[DFT (r2SCAN)] DyOs2Si2 [I4/mmm], substitutional Fe on the Os site, 25% Fe doping: DOS within ~0.4 eV of EF = 0.874 states/eV per atom, DOS spin polarization near EF = -48.60 %, net magnetic moment of the simulation cell (spin only) = 11.4 μB, maximum local spin moment = 4.646 μB
[DFT-LDA] Ca2IrSi [R3m], neutral Ir-site vacancy, 28-site supercell: DOS within ~0.4 eV of EF = 0.759 states/eV per atom
[MS1] Pt9ZnIn2 [P4/mmm], substitutional Ga on the In site, 1 out of 4: DOS within ~0.4 eV of EF = 0.660 states/eV per atom
[r2SCAN+SOC] Au6Cu7 [R-3m]: DOS within ~0.4 eV of EF = 0.304 states/eV per atom